Simulation summary

| compound | symmetry | case | method | result |
|---|---|---|---|---|
| B2NP | P3m1 | - | revPBE | computed Eg 0.57 eV |
| HgBeS₂ | R3m | uniaxially strained by +3.6% along [0001] | HSE06@PBE | computed direct gap Eg,dir 1.470 eV |